Computed values

Calculations on Ni$_3$PtAl$_4$ [No. 47] with DFT-HSE06 yield a density of states within about 0.2 eV of the Fermi energy of 0.237 states/eV per atom. Calculations on MgIn$_2$GeO$_6$ [No. 148] with BLYP yield an electron effective mass of 0.25 m0.